Computed values

Within HSE06 hybrid DFT, GeSi2 (I41/amd, no. 141) is found to have an a-axis length of 3.899 Å, a lattice parameter c of 16.52 Å, a ρ_calc of 3.405 g/cm^3, an average nearest-neighbor distance of 2.375 Å and a d_min (non-H atoms only) of 2.362 Å.